InTi3N2 (space group P63/mmc) by r2SCAN+DMFT at 600 K with no U on the anions -> DMFT optical spectral weight below 0.5 eV relative to band theory 101 %, visible light transmittance of a 10 nm film (DMFT) 26.1 %, DMFT solar absorptance of a flat metal surface 40 %, DMFT absorption coefficient at 633 nm 72.5 per μm, R(633 nm) from DMFT 60 %, Eg from paramagnetic DMFT optics 0.0 eV
orthorhombic Ti6SiN4 (space group No. 63) by r2SCAN+DMFT at 600 K with no U on the anions -> DMFT optical spectral weight below 0.5 eV relative to band theory 98 %, visible light transmittance of a 10 nm metal film (DMFT) 29 %, flat-surface solar absorptivity calculated by DMFT 40.1 %, DMFT absorption coefficient at 5000 nm 32.2 per μm, R(5000 nm) from DMFT 88 %, Eg from paramagnetic DMFT optics 0.0 eV
SnV2O6 (space group P-31m) by r2SCAN+DMFT at 600 K with no U on the anions -> DMFT optical spectral weight below 0.5 eV relative to band theory 77 %, visible light transmittance of a 10 nm film (DMFT) 78.6 %, DMFT solar absorptance of a flat metal surface 73 %, DMFT absorption coefficient at 633 nm 8.1 per μm, R(633 nm) from DMFT 14 %, Eg from paramagnetic DMFT optics 0.0 eV
tetragonal Ti4O5 (space group No. 87) by r2SCAN+DMFT at 600 K with no U on the anions -> DMFT optical spectral weight below 0.5 eV relative to band theory 83 %, visible light transmittance of a 10 nm metal film (DMFT) 60 %, flat-surface solar absorptivity calculated by DMFT 27.8 %, DMFT absorption coefficient at 5000 nm 37.9 per μm, R(5000 nm) from DMFT 88 %, Eg from paramagnetic DMFT optics 0.0 eV
rhombohedral Ti5CN4 (space group No. 166) by r2SCAN+DMFT at 600 K with no U on the anions -> DMFT optical spectral weight below 0.5 eV relative to band theory 90 %, visible light transmittance of a 10 nm metal film (DMFT) 65 %, flat-surface solar absorptivity calculated by DMFT 36.2 %, DMFT absorption coefficient at 5000 nm 62.2 per μm, R(5000 nm) from DMFT 96 %, Eg from paramagnetic DMFT optics 0.0 eV
tetragonal ZrNbN (space group No. 129) by r2SCAN+DMFT at 600 K with no U on the anions -> DMFT optical spectral weight below 0.5 eV relative to band theory 100 %, visible light transmittance of a 10 nm film (DMFT) 34.7 %, DMFT solar absorptance of a flat metal surface 39 %, DMFT absorption coefficient at 633 nm 67.7 per μm, R(633 nm) from DMFT 61 %, Eg from paramagnetic DMFT optics 0.0 eV